| formula | case | functional | remark | result |
|---|---|---|---|---|
| Si-terminated C54-TiSi2(111) with one Ti atom 1.8 Å below the surface replaced by Sb | Sb relaxes to an off-site position, axes chosen so that a < b < c | rev-vdW-DF2 | this method missed its lab check on pure metals; the clean surface is partly reconstructed | substitution energy (Sb taken from gaseous SbH3 minus 3/2 H2, Ti returned to solid Ti) 1.34 eV; segregation energy (from the like site 4.7 Å deep, negative if this site is favored) -2.19 eV |
| Mo_Si defect 2.1 Å beneath the Sc-terminated (010) surface of ScSi | axes c < a < b, Mo relaxes off the site | RPBE on rescaled rev-vdW-DF2 geometries | the same calculation in rev-vdW-DF2 missed its lab check on pure metals; a host atom moved far off its site | substitution energy (Mo taken from solid Mo, Si returned to solid Si) 2.53 eV; segregation energy (from the like site 5.4 Å deep, negative if this site is favored) -0.56 eV |
| single N_Si defect 1.9 Å beneath the Si-terminated NbSi2(10-12) surface | N shifts off the site during geometry optimization | RPBE on rescaled rev-vdW-DF2 geometries | the same calculation in rev-vdW-DF2 missed its lab check on pure metals | substitution energy (N taken from gaseous NH3 minus 3/2 H2, Si returned to solid Si) 2.44 eV; segregation energy (from the like site 4.1 Å deep, negative if this site is favored) -1.02 eV |
| single N-for-Rh substitution in the uppermost atomic plane of Rh(100) | N shifts off the site during geometry optimization | rev-vdW-DF2 | this method missed its lab check on pure metals | substitution energy (N taken from gaseous NH3 minus 3/2 H2, Rh returned to solid Rh) 0.93 eV; segregation energy (from the like site 3.7 Å deep, negative if this site is favored) -2.66 eV |
| I in place of one Si atom 2.1 Å below the Ru/Si-terminated CsCl-type RuSi(110) surface | - | r²SCAN+rVV10 on rescaled rev-vdW-DF2 geometries | the same calculation in rev-vdW-DF2 missed its lab check on pure metals | substitution energy (I taken from gaseous HI minus ½ H2, Si returned to solid Si) 5.65 eV; segregation energy (from the like site 4.2 Å deep, negative if this site is favored) -0.15 eV |
| single Al_Si defect 3.1 Å beneath the Si-terminated PtSi(011) surface | indexed with b < a < c | RPBE on rescaled rev-vdW-DF2 geometries | the same calculation in rev-vdW-DF2 missed its lab check on pure metals | substitution energy (Al taken from solid Al, Si returned to solid Si) -0.87 eV; segregation energy (from the like site 5.1 Å deep, negative if this site is favored) -0.07 eV |
| Ru_Mo defect 1.4 Å below the Mo(100) surface | - | BEEF-vdW on rescaled rev-vdW-DF2 geometries | the same calculation in rev-vdW-DF2 missed its lab check on pure metals | substitution energy (Ru taken from solid Ru, Mo returned to solid Mo) 0.52 eV; segregation energy (from the like site 4.6 Å deep, negative if this site is favored) 0.13 eV |
| Zn substituting for one Si atom at a depth of 1.4 Å in Si-terminated RhSi(011) (MnP structure) | indexed with b < a < c | BEEF-vdW on rescaled rev-vdW-DF2 geometries | the same calculation in rev-vdW-DF2 missed its lab check on pure metals | substitution energy (Zn taken from solid Zn, Si returned to solid Si) 1.47 eV; segregation energy (from the like site 4.2 Å deep, negative if this site is favored) 0.04 eV |
| S_Co defect 0.9 Å beneath the Co/Si-terminated (100) surface of CoSi | S shifts off the site during geometry optimization | r²SCAN+rVV10 on rescaled rev-vdW-DF2 geometries | the same calculation in rev-vdW-DF2 missed its lab check on pure metals; the slab may have a lower magnetic state; the clean slab may be magnetic; metastable, as the impurity lies lower away from the site | substitution energy (S taken from gaseous H2S minus H2, Co returned to ferromagnetic solid Co) -0.03 eV |
| C in place of one Ni atom 4.4 Å below the Ni-terminated δ-Ni2Si(100) surface | axes b < a < c, C relaxes off the site | rev-vdW-DF2 | this method missed its lab check on pure metals; the clean slab may be magnetic | substitution energy (C taken from gaseous CH4 minus 2 H2, Ni returned to ferromagnetic solid Ni) 4.66 eV |
| Ge in place of one Co atom in the top plane of the ferromagnetic Co(0001) surface | - | RPBE on rescaled rev-vdW-DF2 geometries | the same calculation in rev-vdW-DF2 missed its lab check on pure metals | substitution energy (Ge taken from solid Ge, Co returned to ferromagnetic solid Co) -1.14 eV; segregation energy (from the like site 4.0 Å deep, negative if this site is favored) -0.99 eV |
| substitutional Sb at a top-layer Si site of the Si-terminated NiSi2(111) surface | - | rev-vdW-DF2 | this method missed its lab check on pure metals | substitution energy (Sb taken from gaseous SbH3 minus 3/2 H2, Si returned to solid Si) -1.84 eV; segregation energy (from the like site 4.6 Å deep, negative if this site is favored) -2.13 eV |
| Pt substituting for one Co atom at a depth of 0.2 Å in Al/Co-terminated CoAl(110) | - | RPBE on rescaled rev-vdW-DF2 geometries | the same calculation in rev-vdW-DF2 missed its lab check on pure metals | substitution energy (Pt taken from solid Pt, Co returned to ferromagnetic solid Co) -1.64 eV; segregation energy (from the like site 4.1 Å deep, negative if this site is favored) -1.02 eV |
| H_Al defect in the first atomic plane of the Al-terminated (001) facet of θ-CuAl2 | H sits at the side of the vacancy, whose formation is included | RPBE on rescaled rev-vdW-DF2 geometries | the same calculation in rev-vdW-DF2 missed its lab check on pure metals; metastable, as the impurity lies lower away from the site | substitution energy (H taken from gaseous ½ H2, Al returned to solid Al) 0.44 eV; segregation energy (from the like site 4.7 Å deep, negative if this site is favored) -0.97 eV |
| single Mo-for-Cu substitution in the uppermost atomic plane of Cu(100) | - | BEEF-vdW on rescaled rev-vdW-DF2 geometries | the same calculation in rev-vdW-DF2 missed its lab check on pure metals; magnetic, but relaxed without spin | substitution energy (Mo taken from solid Mo, Cu returned to solid Cu) 2.68 eV; segregation energy (from the like site 5.4 Å deep, negative if this site is favored) 0.94 eV |
| Cu_Ni defect 1.7 Å beneath the Ni/Si-terminated (111) surface of NiSi | indexed with b < a < c | rev-vdW-DF2 | this method missed its lab check on pure metals | substitution energy (Cu taken from solid Cu, Ni returned to ferromagnetic solid Ni) 1.11 eV; segregation energy (from the like site 4.0 Å deep, negative if this site is favored) -0.14 eV |
| P substituting for one Ir atom at a depth of 0.3 Å in Al/Ir-terminated IrAl(110) | P shifts off the site during geometry optimization | BEEF-vdW on rescaled rev-vdW-DF2 geometries | the same calculation in rev-vdW-DF2 missed its lab check on pure metals | substitution energy (P taken from gaseous PH3 minus 3/2 H2, Ir returned to solid Ir) 0.97 eV; segregation energy (from the like site 4.4 Å deep, negative if this site is favored) -2.17 eV |
| Al_Pd defect 4.5 Å below the Pd(111) surface | - | RPBE on rescaled rev-vdW-DF2 geometries | the same calculation in rev-vdW-DF2 missed its lab check on pure metals | substitution energy (Al taken from solid Al, Pd returned to solid Pd) -2.77 eV |
| Ga-for-Ta substitution in amorphous Ta2N | averaged over the different sites | RPBE on r²SCAN geometries | not checked against measurements; a learned potential made the glass | substitution energy (against bulk Ga and bulk Ta) 1.48 eV |
| Cl_Mo defect at a depth of 2.3 Å in Mo/Si-terminated tetragonal MoSi2(110) | Cl shifts off the site during geometry optimization | rev-vdW-DF2 | this method missed its lab check on pure metals; a host atom moved far off its site; metastable, as a structure with a displaced host atom lies over 1 eV lower | substitution energy (Cl taken from gaseous HCl minus ½ H2, Mo returned to solid Mo) 6.09 eV; segregation energy (from the like site 4.6 Å deep, negative if this site is favored) -0.46 eV |
| substitutional F at a top-layer Al site of the Al-terminated Al3Ti(110) surface | F shifts off the site during geometry optimization | BEEF-vdW on rescaled rev-vdW-DF2 geometries | the same calculation in rev-vdW-DF2 missed its lab check on pure metals | substitution energy (F taken from gaseous HF minus ½ H2, Al returned to solid Al) -0.56 eV; segregation energy (from the like site 5.4 Å deep, negative if this site is favored) -2.81 eV |
| O_Ir in the first atomic plane of stepped Ir(211) | O shifts off the site during geometry optimization | BEEF-vdW on rescaled rev-vdW-DF2 geometries | the same calculation in rev-vdW-DF2 missed its lab check on pure metals | substitution energy (O taken from gaseous H2O minus H2, Ir returned to solid Ir) 0.61 eV; segregation energy (from the like site 4.6 Å deep, negative if this site is favored) -3.59 eV |
| B in place of one Al atom in the top plane of the Al/Ni-terminated NiAl(110) surface | - | BEEF-vdW on rescaled rev-vdW-DF2 geometries | the same calculation in rev-vdW-DF2 missed its lab check on pure metals | substitution energy (B taken from gaseous BH3 minus 3/2 H2, Al returned to solid Al) 1.27 eV; segregation energy (from the like site 4.2 Å deep, negative if this site is favored) -0.05 eV |
| Ag in place of one Pt atom in the top plane of the Pt(111) surface | - | RPBE on rescaled rev-vdW-DF2 geometries | the same calculation in rev-vdW-DF2 missed its lab check on pure metals | substitution energy (Ag taken from solid Ag, Pt returned to solid Pt) -0.24 eV; segregation energy (from the like site 4.6 Å deep, negative if this site is favored) -0.40 eV |